DFT results

- ZnInAlO4 [Imma]: r²SCAN heat of formation -2.29 eV per atom
- trigonal TiSnS2Te2 [P3m1, #156], bismuth at the tin position (Bi_Sn), 1/4 substitution: r2SCAN+D3(BJ) ΔE_sub 0.52 eV